Simulation summary

According to r2SCAN+rVV10, one Ta atom on free-standing monolayer 1H-MoS2 with two S vacancies, one in each face and as close as they can be, at 6% biaxial tension (where it lands) has a QTAIM charge of Ta of 0.68 e, a Hirshfeld spin population of Ta, N↑ − N↓ of 0.09 Bohr magnetons, a total magnetic moment of 1 Bohr magnetons and a nearest-neighbour Ta–Mo distance of 2.56 angstrom.
According to DFT-r2SCAN, Ta_{i} diffusion in W2C (tungsten carbide) (P-31m) has a net atomic charge of Ta from Bader analysis, lowest-energy state of 1.44 e, a magnetic moment of Ta in the lowest-energy state of 0 Bohr magnetons, a defect relaxation volume in the ground state of 18.7 Å3, a shortest Ta-C distance in the lowest-energy state of 2.15 angstrom and a shortest Ta-W distance in the lowest-energy state of 2.77 angstrom.
According to r2SCAN on r2SCAN+rVV10 geometries, a surface Ta atom (bonded to 5 N, and to O of the adsorbate; 0.4 Å below the adsorbate-free surface's top heavy atom) beside intact adsorbed OH on distorted, bare (100) slab of cubic TaN (coverage 0.65 per nm²) (remark: the thin slab distorts; the surface is metastable, as it has a lower form) has a ground-state q_Bader(Ta) of 2.15 e and a final-state Bader charge of Ta, including the core-hole charge of 1.67 e.
At the r2SCAN on r2SCAN+rVV10 geometries level, a surface Ta atom (bonded to 10 Ta, and to Ru of the adsorbate; 0.1 Å below the adsorbate-free surface's top heavy atom) beside reacted RuO4 (split into ORu (on Ta) and 3 × O (on Ta)) on Ta(110) (clean surface) (coverage 0.81 per nm²) (remark: other products may be lower) shows a ground-state q_Bader(Ta) of 0.18 e and a final-state Bader charge of Ta, including the core-hole charge of -0.55 e.
At the DFT-r2SCAN level, Ta on the Ti site in TiSi2 (titanium silicide) (Cmcm) shows a q_Bader(Ta) of 0.96 e, a μ(Ta) of 0 Bohr magnetons, a V_rel of 1.7 Å3, a shortest Ta-Si interatomic distance of 2.61 angstrom and a shortest Ta-Ti interatomic distance of 3.33 angstrom.